Calculated properties

ωB97X-D3(BJ) run on metathesis reaction NbBr5 + Zn(C2H5)2 → Nb(C2H5)Br4 + Zn(C2H5)Br in the gas phase finished: Nb-C distance (new bond in the first product) = 2.14 Å, Nb-C Mayer bond order (new bond in the first product) = 1.10, Hirshfeld charge on the Nb in the first product = 0.65 e, Zn-Br distance (new bond in the second product) = 2.24 Å, Zn-Br Mayer bond order (new bond in the second product) = 1.04, Hirshfeld charge on the Zn in the second product = 0.48 e
r2SCAN+rVV10 run on adsorbate-free Ir(111), surface Ir atom (bonded to 9 Ir, and to N and Ti of the adsorbate; 0.2 Å above the adsorbate-free surface's top heavy atom) beside intact adsorbed Ti(NMe2)4, coverage 0.98 per nm² finished: shortest bond length Ir-Ir = 2.70 Å, longest bond length Ir-Ir = 2.84 Å, bond length Ir-N (to the adsorbate) = 2.16 Å, bond length Ir-Ti (to the adsorbate) = 2.74 Å
LAK on r2SCAN geometries run on a-InGaZnO4 (cooling rate 270 K/ps), Zn atom (bonded to 5 O; 3.55 Å from the defect) at interstitial H (charge +1; as a hydroxyl; nearest metals Ga at 2.3 Å, In at 2.5 Å, Ga at 2.5 Å, Zn at 2.6 Å and Ga at 2.7 Å) (remark: such values missed their lab check; a learned potential made the glass; the sign means little, as η is near 1) finished: quadrupole coupling C_Q of ⁶⁷Zn = -19.2 MHz
optB88-vdW//rev-vdW-DF2 run on MoCl5 on H/Mo(321) at an H precoverage of 10.8 atoms/nm², 1.11 nm² cell (remark: the same calculation in rev-vdW-DF2 missed its lab check on clean surfaces; the layer rearranges into a higher form than its reference, and a lower one may exist; it may split as it lands; an adsorbed state may be short-lived) finished: change in adsorption energy from the clean surface (positive if weaker) = 2.25 eV
harmonic transition-state theory on r2SCAN+rVV10//rev-vdW-DF2 run on the reaction CH3CC* → CH3C* + C* on Ru/Si-terminated CsCl-type RuSi(110) (remark: the same calculation in rev-vdW-DF2 missed its lab check on barriers; a much lower path may exist) finished: log10 of the forward rate constant in s⁻¹ (200 °C) = -4.0, log10 of the forward rate constant in s⁻¹ (300 °C) = -1.1, log10 of the forward rate constant in s⁻¹ (400 °C) = 0.9, log10 of the backward rate constant in s⁻¹ (300 °C, per site at unit coverages) = 3.8
PBE0-D3(BJ)//ωB97X-D3(BJ) run on gas-phase reaction H2O + SiH(OSiH3)3 → H2 + Si(OH)(OSiH3)3, second reactant: a molecular model of a hydride; surface modeled: silica (remark: not checked against measurements) finished: reaction enthalpy at 298 K = -99.7 kJ/mol
r2SCAN on HSE06 geometries run on monoclinic HfO2 in P21/c, interstitial Ni, charge +3, spin 1/2, about C1 symmetry, nucleus: Hf with 7 O at 2.02 to 2.23 Å and 1 Ni at 2.56 Å, 2.56 Å from the atom with the most spin (remark: hardly checked against measurements for such a metal; the isotropic part lacks core polarization) finished: isotropic ¹⁷⁷Hf hyperfine coupling a = -3.33 MHz, axial ¹⁷⁷Hf hyperfine coupling b (A∥ = a + 2b) = -0.42 MHz
r2SCAN+rVV10 run on polar orthorhombic (Pca21) Hf0.5Zr0.5O2 with Gd on 6.25% of the cation sites and compensating vacancies on 1.56% of the O sites, (001) film at -2% biaxial strain, one quasi-random Hf15Zr15Gd2O63 cell, single domain, axis 1 the long one and 3 along the polarization as counted from fluorite (remark: not checked against measurements) finished: piezoelectric constant e33 = -1.04 C/m², piezoelectric constant e31 = -0.70 C/m², piezoelectric constant e32 = -1.80 C/m², piezoelectric constant e15 = 0.00 C/m², piezoelectric constant e24 = 0.78 C/m²
rev-vdW-DF2 run on Al(CH3) adlayer on the Al-terminated Al3Ta(110) surface, 1.4 nm² cell (remark: not checked against measurements; lies above a mixture of thinner and denser layers in rev-vdW-DF2) finished: mean formation energy per adsorbate (2.9 per nm², against Al(s), CH4(g) and H2(g)) = 0.33 eV, mean formation energy per adsorbate (4.3 per nm², against Al(s), CH4(g) and H2(g)) = 0.23 eV
harmonic transition-state theory on r2SCAN+rVV10//rev-vdW-DF2 run on reaction Ru(dmbd)(CO)3* → Ru(dmbd)(CO)2* + CO* on Ru(0001) precovered with 3.8 NH per nm², 1.59 nm² cell, dmbd: 2,3-dimethylbutadiene (remark: the same calculation in rev-vdW-DF2 missed its lab check on clean surfaces' barriers; may be too fast, as any rise to the separated fragments isn't counted) finished: log10 of the forward rate constant in s⁻¹ (200 °C) = 10.3, log10 of the forward rate constant in s⁻¹ (300 °C) = 10.8, log10 of the forward rate constant in s⁻¹ (400 °C) = 11.1, log10 of the reaction probability per collision from the gas (300 °C, if the layer doesn't block it) = 0.0
r2SCAN+rVV10 run on a 2-atom Rh cluster on bare NiSi(010), in the setting Pnma, whose b is the shortest axis, lowest form found, including any reaction with the surface (remark: may include a change of the surface itself; it reacts with the surface, and a lower structure may well be missing; the thin slab distorts; the surface is metastable, as it has a lower form) finished: shortest Rh-Rh distance within the cluster = 3.03 Å, shortest distance to a surface Si atom = 2.29 Å, net Bader charge on the cluster = -1.75 e, net Hirshfeld spin moment on the cluster = 0.0 μB, adhesion energy against the free cluster frozen in this shape (positive if bound) = 12.23 eV
ωB97X-D3(BJ) run on gaseous VI2⁺, triplet, cation of: vanadium diiodide finished: Hirshfeld charge on the V atom = 0.61 e, Hirshfeld charge on each I atom = 0.19 e, Hirshfeld spin population on the V atom = 2.32, Hirshfeld spin population on each I atom = -0.16
PBEsol ΔSCF on r2SCAN+rVV10 geometries run on clean RuAl(110) surface, N atom (bonded to 2 H and N, and to Ru of the surface; one of 2 alike) of intact adsorbed N2H4, coverage 1.00 per nm² (remark: its lab check passed, but had no case like this) finished: core-level N 1s binding energy (from the Fermi level, calibrated to one measured line) = 401.19 eV
HSE06 (partly with r2SCAN force constants) + T-matrix and Boltzmann transport run on magnesium monoxide, platinum-for-magnesium substitution, neutral, 2 unpaired electrons, 1e20 defects/cm³ (remark: the same calculation in r2SCAN missed its lab check; leaves out scattering by the defect's spin or reorientation) finished: lattice thermal conductivity at 300 K (free paths limited by boundaries to 20 nm) = 17.0 W/(m K), lattice thermal conductivity at 300 K (free paths limited by boundaries to 100 nm) = 25.5 W/(m K), lattice thermal conductivity at 300 K (free paths limited by boundaries to 1000 nm) = 31.8 W/(m K)
r2SCAN-D4//ωB97X-D3(BJ) run on gaseous AlHBr2, name: dibromohydridoaluminium finished: adiabatic ionization energy = 10.14 eV
ωB97X-D3(BJ) run on gaseous B(CH2Ph)Cl2⁺, doublet, cation of: (benzyl)dichloroborane finished: zero-point energy = 3.403 eV
r2SCAN+rVV10 run on otherwise clean Si(001)-2×1, reaction Ga(C2H5)2* → GaC2H5* + H* + C2H4(g) (β-hydride elimination; the group's β H atom goes to a surface Si atom that is three or more bonds from its site) at the two atoms of one dimer (Si-Ga(C2H5)2 and Si-H), 2.36 nm² cell (remark: the surface rearranged as it relaxed) finished: H-Si distance at the transition state (a bond that the reaction forms) = 1.62 Å, C-H distance at the transition state (a bond that the reaction breaks) = 1.52 Å, Ga-C distance at the transition state (a bond that the reaction breaks, shorter of two) = 2.26 Å, Ga-C distance at the transition state (a bond that the reaction breaks, longer of two) = 3.27 Å, lower bound on the transition state's imaginary frequency = 594 cm-1
r2SCAN+rVV10 run on perovskite-type SrTiO3/SrSnO3 superlattice with (001) interfaces, 1 and 1 cation planes in turn, stress-free (remark: not checked against measurements) finished: energy relative to 0.5 perovskite SrTiO3 + 0.5 perovskite SrSnO3 = 27.9 meV per formula unit
r2SCAN+rVV10 run on SF6 on H-terminated Si0.5Ge0.5(100)-(2×1), with one H per dimer atom, coverage 0.82 per nm², intact (remark: one random arrangement of the alloy; at best metastable, as a reacted form is lower in r2SCAN+rVV10) finished: shortest nonbonded distance from adsorbate F to surface Ge = 3.53 Å, largest change in S-F bond length on adsorption = 0.005 Å
DFT (PBEsol) run on perovskite CaTiO3 supercell of 8 formula units with 1 Ti replaced by Ga and another 1 by Nb, lowest arrangement found, stress-free, space group P1, pseudocubic axes a ≤ b ≤ c (remark: not checked against measurements) finished: lattice constant a = 3.807 Å, lattice constant b = 3.821 Å, lattice constant c = 3.824 Å, volume per formula unit = 55.61 Å³, mean bond angle at the anions that join octahedra = 153.1 degrees, largest deviation of a cell angle from 90° = 1.2 degrees
DFT (PBEsol) run on wurtzite ZnO doped with 66.7% Mg on the cation sites, (0001) film at -2% biaxial strain, one quasi-random Mg32Zn16O48 cell (remark: not checked against measurements) finished: static permittivity perpendicular to c (at fixed strain) = 6.52, static permittivity along c (at fixed strain) = 7.37
scalar-relativistic MP2 run on free pair of neutral selenium and molybdenum atoms, lowest electronic state found, classical scattering by the repulsive part of the potential, by centre-of-mass energy (remark: not checked against measurements; less sure, as one determinant describes the pair poorly) finished: momentum-transfer cross section (at 100 eV) = 4.57 Å², momentum-transfer cross section (at 300 eV) = 2.87 Å², momentum-transfer cross section (at 1000 eV) = 1.53 Å², momentum-transfer cross section (at 3000 eV) = 0.816 Å²
DFT (r2SCAN) run on amorphous phase of In-Ga-Zn-O with 10:1:1 cation stoichiometry, In atom (bonded to 5 O; 2.26 Å from the defect) at an O vacancy holding one H (charge -1; as H on metal; the missing O was bonded to 4 In; nearest metals In at 2.2 Å, In at 2.2 Å, In at 2.2 Å, In at 2.3 Å and In at 3.6 Å) (remark: not checked against measurements; a learned potential made the glass; it may ionize in a larger cell; metals trap two of the electrons, and in HSE06 such forms are almost never as stable as charge +1; without the cell's charged background, about 0.2 eV higher per unit of positive charge; with the core hole its sign may differ) finished: initial-state In 1s binding-energy shift (relative to its element's mean in the defect-free film) = -0.21 eV, initial-state In 1s binding-energy shift (relative to the same atom without the defect) = -0.17 eV
PBE0-D3(BJ)//ωB97X-D3(BJ) run on gas-phase dissociative ionization e⁻ + CoCp(C2H4)2 → CoCp(C2H4)⁺ + C2H4 + 2 e⁻ (remark: not checked against measurements; the double hybrid and the other functionals disagree) finished: thermochemical threshold energy at 0 K = 7.21 eV